Ga atom occupying an Ni site in amorphous Ni$_{60}$Nb$_{40}$, mean of the per-site values by r²SCAN (remark: not checked against measurements; a learned potential made the glass; only 2 sites gave a value; sites were chosen for an easy hop of the host's atom) => defect-pair binding energy with a neighbouring V_Ni (positive: attractive, negative: repulsive) 0.14 eV, hopping barrier to a neighbouring vacant Ni site 0.13 eV